DFT results

* Sc2MgIr (space group P4/mmm, no. 123), 193Ir Mössbauer spectrum: r²SCAN quadrupole splitting (Ir) -1.09 mm/s, field gradient Vzz (Ir) -7.07 ×10²¹ V/m², field gradient's asymmetry (Ir) 0.00
* Mo–ZnTe(001) interface: r²SCAN with HSE06 band edges (remark: this method failed a lab check: a barrier's change between two contacts on one III–V crystal; this method failed a lab check: a barrier's change between two nitrides or other such compounds on Si or Ge) electron barrier 1.41 eV, hole barrier 0.55 eV
* Ni3Rh3Pt2 (space group Pmmm, no. 47): r²SCAN + spin-orbit coupling magnetic anisotropy constant 5.37 MJ/m³, magnetic anisotropy energy 0.59 meV per magnetic atom, magnetic anisotropy field 20 T, magnetic hardness parameter 3.91, bound on the energy product 88 kJ/m³
* Mo2O4(PO4) (space group P212121, no. 19): r²SCAN+U Poisson ratio 0.10
* CaCuAuSi2 (space group I-4m2, no. 119): r²SCAN field gradient's asymmetry (Si) 0.76
* TiMnGa2 (space group P4/mmm, no. 123): r²SCAN + spin-orbit coupling orbital moments (spins along c, Mn) 0.016 μB, orbital moments (spins along a, Mn) 0.013 μB
* MnF3 (space group P42/mnm): r²SCAN + spin-orbit coupling orbital moments (spins along c, Mn) -0.005 μB, orbital moments (spins along a, Mn) -0.015 μB
* CaIn12Sn6 (space group R-3, no. 148): r²SCAN energy above hull 89 meV/atom
* Fe5Pt4 (space group I4/mmm, no. 139): r²SCAN field gradient Vzz (Pt) 3.20 ×10²¹ V/m², field gradient's asymmetry (Pt) 0.85
* Y3Mg3Ir2Zn (space group P-62m, no. 189), 193Ir Mössbauer spectrum: r²SCAN quadrupole splitting (Ir) 2.31 mm/s, field gradient Vzz (Ir) 15.0 ×10²¹ V/m², field gradient's asymmetry (Ir) 0.00
* Nb4VSn2 (space group R-3m, no. 166): r²SCAN + spin-orbit coupling magnetic anisotropy constant -0.41 MJ/m³, magnetic anisotropy energy -0.33 meV per magnetic atom
* RuOsSb4 (space group P2/m, no. 10): r²SCAN quadrupole coupling size (Os) 721 MHz, highest NQR line (Os) 385 MHz
* amorphous Al0.7Si0.3O1.2N0.3/WSe2 monolayer gate stack: r²SCAN (remark: a learned potential made the glass; this method failed its lab check) insulator density 2.695 g/cm³, insulator's optical permittivity 2.731
* MgAs4(100) on top of BiAlO3(11-20): r²SCAN+rVV10 shortest distance across 1.78 Å
* vanadium disulfide (space group P63mc, no. 186): r²SCAN+rVV10 elastic constant (C12) 33.9 GPa
* YPt4Ag (space group F-43m, no. 216): r²SCAN field gradient Vzz (Pt) -19.2 ×10²¹ V/m², field gradient's asymmetry (Pt) 0.00
* MnGa2Se2S2 (space group C2, no. 5): r²SCAN + spin-orbit coupling orbital moments (spins along [1 0.63 0.35], Mn) 0.009 μB, orbital moments (spins along [1 −0.75 −0.10], Mn) 0.009 μB
* Ti3O3N2 (space group Cmcm, no. 63), Nb_Ti, 8f (0, 0.14, 0.55), at equilibrium with the competing phases the host would decompose into: r²SCAN with HSE06 band edges (remark: further charges may be stable) formation energy with Fermi level at valence band top (charge +1) -1.86 eV
* KPdIrO6 (space group P312, no. 149): r²SCAN states at Fermi level with spin-orbit coupling 0.35 per eV per atom
* Sr2MgPt2Al (space group Ibam, no. 72): r²SCAN lowest plasmon 10.67 eV
* I41md NbAs(001) on Pm-3m YB6(111): r²SCAN+rVV10 (remark: the work of separation and contact potential missed their lab checks) work of separation 1.36 J/m², contact potential 0.22 eV
* IrMoSe4 (space group P1, no. 1): r²SCAN+rVV10 calculated least direct gap with spin-orbit coupling 0.79 eV
* Fe2Pd8Cu (space group C2/m, no. 12): r²SCAN + spin-orbit coupling magnetic anisotropy energy 0.30 meV per magnetic atom
* BaGaSnH (space group P3m1, no. 156), Sn_Ga: HSE06 (remark: further charges may be stable) transition level above valence band (+1/-1) 0.72 eV, transition level below conduction band (+1/-1) 0.10 eV